Simulation summary

crystal & space group & case & theory & result \\
\hline
C15 Ru$_{2}$La & Fd$\bar{3}$m & - & PBE & density of states within about 0.4 eV of the Fermi energy 1.447 states/eV per atom \\
Ga$_{3}$InSe$_{4}$ & P3m1 & sulfur-for-selenium substitution (SSe) (site 3 of 4), 1 in every 16 substituted & PBE+D3(BJ) & unit-cell parameter a 3.826 Å; unit-cell edge length c 16.07 Å; mean dopant–neighbour distance over the 3 closest atoms 2.400 Å; atomic volume change ΔΩ/Ω$_{0}$ -0.696 % \\